r2SCAN+U run on monoclinic LiCr2O4 (C2/c, No. 15) finished: highest magnetic moment on any atom = 2.34 Bohr magnetons, magnetization = 0.00 T, energetic preference for ferromagnetism over the lowest-lying alternative ordering = -6 meV per magnetic atom
r2SCAN+rVV10 run on tetragonal RbMn2Zn2As3 (P4mm, No. 99) finished: highest magnetic moment on any atom = 3.93 Bohr magnetons, magnetization = 0.00 T, energetic preference for ferromagnetism over the lowest-lying alternative ordering = -419 meV per magnetic atom